Computed values

InGaZnO<sub>4</sub> with an amorphous structure, metal with a share of the trapped electrons at interstitial H (charge -1; with two electrons trapped on metals) by HSE06 ΔSCF on r²SCAN geometries (remark: not checked against measurements; a learned potential made the glass; some sites may ionize in a larger cell; some sites aren't minima in HSE06; most sites include a lasting rearrangement of the glass; most sites are probably less stable than at charge +1) → In 3d binding energy shift scatter (1σ, 67 sites where the selected atom is In) 0.32 eV, Zn 2p binding energy shift scatter (1σ, 23 sites where the selected atom is Zn) 0.37 eV